With HISS, we obtain for a Si dangling bond (backed by two Si and one O) with added CH3 near the interface of SiO2 on Si0.75Ge0.25(001) strained to Si (0.8 angstroms inside the Si0.75Ge0.25 from interface 2) (remark: one site in one model; shallow levels aren't counted; a lower structure may be missing; its depth differs with its charge) an equilibrium defect charge state across the full band gap of Si0.75Ge0.25 of 0.00 e.